compound & symmetry & functional & (∂P/∂T)_V at room temperature (MLIP) [MPa/K] \\
\hline
Cd$_{3}$GeSe$_{5}$ & C222$_{1}$ & PET-MAD & 0.78 \\